Calculated properties

Formula, Symmetry, Case, Theory, Remark, Result
"InGaZnO₄ (amorphous, low density, 5.53 g/cm³)", -, "O vacancy (charge +1; the missing O was bonded to 2 Ga and 3 Zn; nearest metals Ga at 1.6 Å, Zn at 2.3 Å, Zn at 2.4 Å, Ga at 2.4 Å and Zn at 2.4 Å)", HSE06, not checked against measurements; a learned potential made the glass, energy measured from the midpoint of the two neighbouring charge states' energies (never thermodynamically stable if positive) 0.62 eV
an isolated pair of neutral Zn and Kr atoms, -, "lowest electronic state found, relative to the separate atoms", scalar-relativistic r2SCAN, not checked against measurements, E_int at R = 3.25 Å 0.080 eV; E_int at R = 3.5 Å 0.032 eV
"initially bare GaAs(110), after adsorbing 3.0 Cl per nm²", -, "reaction 1/2 Cl2(g) → Cl(surface), 1.35 nm² cell", HSE06//r2SCAN+rVV10, "r2SCAN+rVV10 missed its lab check on metals; a rebuilt layer, which a real surface needn't reach", "avg. reaction energy, zero to current coverage -1.60 eV; mean ΔE_rxn from 1.5 nm⁻² up to this coverage -1.73 eV"
the gas-phase oxidative addition Ir(Me-amd)(CO)2 + SiH4 → IrH(Me-amd)(SiH3)(CO)2, -, "Me-amd: N,N'-dimethylacetamidinate", ωB97M-V//ωB97X-D3(BJ), -, Eckart tunneling correction factor for the highest transition state at 100 °C 1; Eckart tunneling correction factor for the highest transition state at 200 °C 1; Eckart tunneling correction factor for the highest transition state at 300 °C 1; Eckart tunneling correction factor for the highest transition state at 400 °C 1
a-ZrO₂ on a-SiO₂, -, Zr atom (bonded to 7 O at 2.01 to 2.40 Å; 3.0 Å into the amorphous ZrO2 from the interface) in a stack, r2SCAN ΔSCF on HSE06 geometries, atoms' shifts narrowly missed their lab check; one small model of the interface, Zr 3d core-level shift with respect to the mean binding energy in the a-ZrO₂ interior -0.16 eV
"amorphous mixed oxide of indium, gallium and zinc in the atomic proportions 1:3:6", -, "Zn atom (bonded to 5 O; 3.74 Å from the defect) at interstitial H (charge -1; as a hydroxyl; nearest metals Zn at 2.4 Å, Zn at 2.4 Å, Zn at 2.6 Å, Ga at 2.7 Å and Ga at 2.8 Å)", HSE06 on r2SCAN geometries, "such values missed their lab check; a learned potential made the glass; metals trap two of the electrons, and in HSE06 such forms are almost never as stable as charge +1; includes a lasting rearrangement of the glass", ⁶⁷Zn quadrupolar coupling constant C_Q 11.2 MHz
Ruddlesden-Popper phase Ca₄Ti₃O₁₀, -, "fully optimized at 0 GPa, P21/c space group", PBEsol, not checked against measurements; the Ruddlesden-Popper cell can't hold tilts that may lower it, lowest optical phonon frequency ω(Γ) for the 34-atom cell with no LO-TO correction 61 cm^-1; highest zone-centre optical phonon frequency in the 34-atom cell without LO-TO splitting 792 cm^-1
gas-phase dissociative electron attachment e⁻ + ZnMe(dmp) → ZnMe + dmp⁻, -, dmp: 3-dimethylaminopropyl, PBE0-D3(BJ)//ωB97X-D3(BJ), not checked against measurements, "E_th (thermochemical, 0 K) 3.29 eV"
"AlMe3 adsorbed on Si0.5Ge0.5(100), with OH on each dimer's Si and H on its Ge, on alternate sides of the row", -, "undissociated, 0.82 molecules/nm²", r2SCAN+rVV10, "not checked against measurements; one random arrangement of the alloy; at best metastable, as a reacted form is lower in r2SCAN+rVV10", adsorption energy relative to ½ Al2Me6 -0.86 eV
"amorphous Si₃N₄, surface groups: 4.3 NH₂/nm² + 4.3 NH/nm²", -, "reaction Ru(tmm)(CO)3 → Ru(tmm)(CO)2* + CO (Ru(tmm)(CO)3 = tricarbonyl(trimethylenemethane)ruthenium) at a full inhibitor layer of trichloro(propyl)silane (bound by Si(nPr)Cl3 + H* → SiC3H7Cl2* + HCl; 2.6 per nm²), less one molecule per cell,, 1.16 nm² surface unit cell", rev-vdW-DF2//r2SCAN+rVV10, not checked against measurements; an unconfirmed saddle; its edge-sharing tetrahedra may be unusually reactive; one patch of a glass that a learned potential made; the slab has a lower form, "E_TS − E(separated reactants) 1.61 eV; E_a from the adsorbed state 2.04 eV; ΔE‡ shift of the TS level by the inhibitor (inhibited − uninhibited, best site on each) 0.62 eV"
alpha-quartz O₂Si, -, "C_Si-C_Si complex, charge +1, C1 symmetry, local vibrational mode: the highest of 5, mainly a stretch of O-C", HSE06 at r2SCAN's lattice, "its lab check passed, but had no case like this", harmonic frequency 1824 cm^-1
Si, Fd3̄m, "ordered alloy with Be substituting for 1 of 16 Si atoms, charge-neutral Si₁₅Be cell with F4̄3m symmetry, under [111] uniaxial tensile stress, remaining stresses zero", r2SCAN, -, transverse strain ε_[11̄0] under an applied tensile strain of 15% -2.6 %; transverse strain ε_[11̄0] under an applied tensile strain of 17.5% -2.8 %; transverse strain ε_[11̄0] under an applied tensile strain of 20% -2.9 %; transverse strain ε_[11̄0] under an applied tensile strain of 22.5% -3.1 %; transverse strain ε_[11̄0] under an applied tensile strain of 25% -3.2 %
gaseous NH2Cl⁻, -, "doublet, in loosely held pieces, anion of: chloroamine", ωB97X-D3(BJ), -, E_ZPE 0.568 eV
rutile (O₂Ti), -, Si_Ti center, DD-RSH-CAM, a charge may not be stable, emission FWHM at 300 K for electron capture in charge state +1 0.79 eV
"AlN(101̄0) with NH₂ on every surface Al and H on every surface N, one per atom", -, "reaction N-H* + Sn(NMe2)4 → N-Sn(NMe2)3* + HNMe2 (first ligand exchange), surface cell area 0.93 nm²", ωB97M-V//r2SCAN+rVV10, not checked against measurements, "reactant adsorption energy (negative if bound) -0.94 eV; energy of the separated products relative to the separated reactants -0.49 eV; reaction energy at the most stable site found, from separated reactants to separated products -0.85 eV; reaction energy from separated reactants to adsorbed products, before desorption -0.66 eV; desorption energy of the gas-phase product 0.17 eV"
AlH₃(N(CH₃)₃)* → AlH₂(N(CH₃)₃)* + H* on Al/Rh-terminated RhAl(110), -, -, rev-vdW-DF2, this method puts whole depositions too far uphill, "surface reaction energy ΔE, each adsorbate in its own cell -0.02 eV"
HfSi, Pnma, Hf vacancy, r2SCAN + transition-state theory with r2SCAN vibrations, this method missed its lab check on diffusion in compounds; a lower path may exist, log10 of the defect diffusion coefficient along the a axis in cm²/s at 300 °C -36.3
CCCH₂CH₂CCCH₂CH ring adsorbed on Ir(111), -, -, rev-vdW-DF2, -, minimum adsorbate–surface C–Ir distance 2.00 Å; length of the longest C-C bond within the adsorbed species 1.56 Å
Mo(CO)₅ on Si-terminated tetragonal MoSi₂(112) with 2.4 preadsorbed Cl atoms per nm², -, 1.65 nm² surface supercell, optB88-vdW//rev-vdW-DF2, the same calculation in rev-vdW-DF2 missed its lab check on clean surfaces, "formation energy referenced to solid Mo and gas-phase CH₄, H₂O and H₂ 7.82 eV; adsorption energy relative to that on the clean surface (positive = destabilized) 0.07 eV"
[11̄0] symmetric tilt boundary Σ83 (119) in face-centred cubic aluminum, -, -, r2SCAN, -, "largest interstitial void radius, measured to the nearest nucleus 2.03 Å"
silicon-alloyed rutile TiO₂ containing 1 Si in place of Ti per 8 formula units, -, "(101)-oriented film, in-plane lattice constants fixed to those of RuO₂, space group P1̄", HSE06 on r2SCAN+rVV10 geometries, not checked against measurements, computed bandgap energy 3.5 eV
the aqueous cleavage of the Si-N bond of Si(NH2)F2-NHSiH3 (a cluster model of silicon nitride) by F⁻, -, "3 further explicit waters, etchant at 1 mol/L, associative path", LC-ωPBE-D3(BJ)/SMD//B3LYP-D4, this method missed its lab check; ωB97M-V's Si-N barriers are far below those from measured etch rates, "effective activation Gibbs energy at 25 °C (maximum rise above the lowest preceding minimum, reactants and off-path minima included) 62.6 kJ/mol; per-bond log10 TST rate (rate in s⁻¹) for 1 M etchant at T = 25 °C 1.8"
carbon outdiffusion at the molybdenum (110) surface, -, "carbon at 1.8 atoms per nm², moving from its lowest energy minimum at depths of 2.15 to 4.3 Å to its lowest at depths up to 2.15 Å", BEEF-vdW on rescaled rev-vdW-DF2 geometries, -, overall classical barrier height (ZPE excluded) 1.48 eV
gas-phase proton-transfer reaction AlH(CH₃)₂ + CH₃OH → Al(CH₃O)(CH₃)₂ + H₂, -, -, ωB97X-D3(BJ), -, length of the first reactant's aluminum–hydrogen bond undergoing reaction 1.59 Å; MBO of the reacting Al–H bond in reactant 1 0.94; Al Hirshfeld charge (first reactant) 0.55 e; length of the reacting H–O bond in the second reactant 0.96 Å; Mayer bond order of the second reactant's reacting hydrogen–oxygen bond 0.98